Computed values

Compound  Space group  Case  Method  Remark  Result
cubic SrLaAgCu  F-43m, #216  using the CaLaAgCu cell parameters  LDA  -  density of states within about 0.2 eV of the Fermi level 0.666 states/eV per atom; mean Fermi velocity 4.458 10⁵ m/s
tetragonal Ni5GeAl  P4/mmm, #123  -  TM  -  density of states within about 0.2 eV of the Fermi level 0.902 states/eV per atom
WGe  P213  -4.5% uniaxial strain along [111], other dimensions held  LDA+SOC  -  density of states within about 0.2 eV of the Fermi level 0.588 states/eV per atom
tetragonal YRu2GeSi  I4mm, #107  ε_biax = +3% in the (001) plane  HSE06  doubtful: the average over energy may be far from the value at the Fermi level itself, and can even change the other way  density of states within about 0.2 eV of the Fermi level 0.359 states/eV per atom